Calculated properties

IrRu(11-20) slab (P-6m2, hexagonal), film 5.4 angstroms in thickness by HSE12s → electronic DOS in a window of about ±0.2 eV centered on the Fermi energy 0.934 states/eV per atom
W2TaB4(100) slab (Immm, orthorhombic), film 7.7 angstroms in thickness by r2SCAN → electronic DOS in a window of about ±0.2 eV centered on the Fermi energy 0.487 states/eV per atom
PtNi2 (Cmcm) by optB88-vdW → electronic DOS in a window of about ±0.2 eV centered on the Fermi energy 1.510 states/eV per atom, spin polarization P close to the Fermi level -66.21 %, highest spin magnetic moment among all atomic sites 0.706 Bohr magnetons
IrLi4O5(001) slab (I4/m, tetragonal), film 7.8 angstroms in thickness by PBEsol → electronic DOS in a window of about ±0.2 eV centered on the Fermi energy 0.658 states/eV per atom
RuH (Fm-3m), (110) surface, 9.8 Å film by HSE06 → electronic DOS in a window of about ±0.2 eV centered on the Fermi energy 0.568 states/eV per atom
1T-TiS2 (P-3m1) by LDA → electronic DOS in a window of about ±0.2 eV centered on the Fermi energy 0.180 states/eV per atom, ⟨vF⟩ 2.866 10⁵ m/s
AgV3S6 (R-3, rhombohedral) by HSE06 → electronic DOS in a window of about ±0.2 eV centered on the Fermi energy 0.421 states/eV per atom
Ga4CoCa(001) slab (Pmma, orthorhombic), film 6.8 angstroms in thickness by HSE06 → electronic DOS in a window of about ±0.2 eV centered on the Fermi energy 0.662 states/eV per atom
Cu3AsTe4 (Pmn21), (010) surface, 14.3 Å film by r2SCAN → electronic DOS in a window of about ±0.2 eV centered on the Fermi energy 0.506 states/eV per atom
AlRhHf(100) slab (Pnma, orthorhombic), film 12.6 angstroms in thickness by PBEsol → electronic DOS in a window of about ±0.2 eV centered on the Fermi energy 0.554 states/eV per atom
Ga2Ti3N(001) slab (P4_132, cubic), film 10.2 angstroms in thickness by r²SCAN+rVV10 → electronic DOS in a window of about ±0.2 eV centered on the Fermi energy 0.669 states/eV per atom
RuRh2Pd (R-3m), (11-20) surface, 6.7 Å film by HSE06 (remark: doubtful) → electronic DOS in a window of about ±0.2 eV centered on the Fermi energy 0.743 states/eV per atom
Rh5Mg4Ge (P4/mmm, tetragonal) by PBEsol → electronic DOS in a window of about ±0.2 eV centered on the Fermi energy 0.475 states/eV per atom, isotropic shear modulus μ (Hill approximation) 69.78 GPa, isotropic Young's modulus in the Voigt–Reuss–Hill (VRH) scheme 179.7 GPa, elastic tensor component C11 233.1 GPa, elastic tensor component C12 105.3 GPa, elastic tensor component C13 100.1 GPa
CuAg2(001) slab (Fmmm, orthorhombic), film 16.4 angstroms in thickness by BEEF-vdW → electronic DOS in a window of about ±0.2 eV centered on the Fermi energy 0.270 states/eV per atom
Co5Nb(100) slab (Cmmm, orthorhombic), film 7.1 angstroms in thickness by r2SCAN → electronic DOS in a window of about ±0.2 eV centered on the Fermi energy 0.763 states/eV per atom, spin polarization P close to the Fermi level -16.41 %, highest spin magnetic moment among all atomic sites 1.978 Bohr magnetons
VRh3Ga2 (P4/mmm), (110) surface, 4.0 Å film by r²SCAN+SOC → electronic DOS in a window of about ±0.2 eV centered on the Fermi energy 0.941 states/eV per atom
NiSiP2 (P3m1, trigonal) by PBEsol → electronic DOS in a window of about ±0.2 eV centered on the Fermi energy 0.358 states/eV per atom, ⟨vF⟩ 5.784 10⁵ m/s, isotropic shear modulus μ (Hill approximation) 47.57 GPa, isotropic Young's modulus in the Voigt–Reuss–Hill (VRH) scheme 125.4 GPa, elastic tensor component C11 165.3 GPa, elastic tensor component C12 77.87 GPa
CoLaC(010) slab (P2_1/c, monoclinic), film 9.4 angstroms in thickness by LDA → electronic DOS in a window of about ±0.2 eV centered on the Fermi energy 0.562 states/eV per atom
Al2Sc2La (P4/mbm, tetragonal) by GAM → electronic DOS in a window of about ±0.2 eV centered on the Fermi energy 0.941 states/eV per atom
Au2InSb(11-20) slab (R-3m, rhombohedral), film 6.3 angstroms in thickness by HSE06 (remark: doubtful: the cell's symmetry or starting geometry may have kept it from a lower structure) → electronic DOS in a window of about ±0.2 eV centered on the Fermi energy 0.515 states/eV per atom
hR6-calcium disilicide(11-20) slab, film 3.9 angstroms in thickness by mBEEF → electronic DOS in a window of about ±0.2 eV centered on the Fermi energy 0.480 states/eV per atom
dimagnesium germanide(10-10) slab (P-62m, hexagonal), film 6.2 angstroms in thickness by r2SCAN (remark: doubtful) → electronic DOS in a window of about ±0.2 eV centered on the Fermi energy 0.543 states/eV per atom
Au2Zr(100) slab (I4/mmm, tetragonal), film 7.1 angstroms in thickness by HSE06 → electronic DOS in a window of about ±0.2 eV centered on the Fermi energy 0.527 states/eV per atom
InAu2Ca(10-10) slab (P6_3/mmc, hexagonal), film 4.1 angstroms in thickness by r2SCAN → electronic DOS in a window of about ±0.2 eV centered on the Fermi energy 0.356 states/eV per atom